{"formula": "monoclinic lithium tungsten oxide (LiWO₂)", "sg": "C2/c, no. 15", "xc": "r²SCAN+U", "energy of formation [eV per atom]": -1.83}
{"formula": "orthorhombic nickel manganese oxide (NiMnO₂)", "sg": "Pmma, no. 51", "xc": "r²SCAN+U", "energy of formation [eV per atom]": -1.50}
{"formula": "rhombohedral potassium scandium telluride (KScTe₂)", "sg": "R-3m, no. 166", "xc": "HSE06 hybrid DFT", "computed least direct gap [eV]": 2.24}
{"formula": "monoclinic nickel tantalum nitride (NiTaN₂)", "sg": "C2/m, no. 12", "xc": "PBEsol+DMFT at 600 K", "magnetic ions' share of the states at the poorer edge of the gap by DMFT, taken as 0 if there is no gap or a wide band sets it [%]": 0.00}
{"formula": "InHfPSe6", "sg": "P-1", "xc": "r²SCAN+rVV10", "density [g/cm³]": 5.83, "energy above competing phases [meV/atom]": 80, "cohesive energy [eV/atom]": 3.91}
{"formula": "orthorhombic thorium tungsten nitride (ThWN₃)", "sg": "Pnma, no. 62", "xc": "r2SCAN meta-GGA", "net moment [μB per atom]": 0.00}
{"formula": "monoclinic Si₃O₅NH", "sg": "Cm, no. 8", "xc": "the RPA on the volume (on r²SCAN's orbitals)", "volume by the RPA [Å³ per atom]": 16.44}
{"formula": "BaMgSb2", "sg": "Pnma", "xc": "HSE06 hybrid DFT", "remark": "without spin-orbit coupling", "computed band gap [eV]": 0.00}
{"formula": "triclinic Cs₅CBr₄", "sg": "P-1, no. 2", "xc": "r2SCAN meta-GGA", "volume [Å³ per atom]": 40.8}
{"formula": "B2O3", "sg": "C2", "xc": "HSE06 hybrid DFT", "computed least direct gap [eV]": 7.62}
{"formula": "tetragonal copper cobalt selenide (Cu₃Co₂Se₄)", "sg": "P-42m, no. 111", "case": "(211) slab", "xc": "r2SCAN meta-GGA", "surface energy [J/m²]": 0.36}
{"formula": "triclinic rhodium titanium sulfide (RhTiS₃)", "sg": "P-1, no. 2", "case": "without spin polarization", "xc": "r²SCAN+rVV10", "density [g/cm³]": 4.99, "cohesive energy [eV/atom]": 5.10, "states at Fermi level [per eV per atom]": 0.289}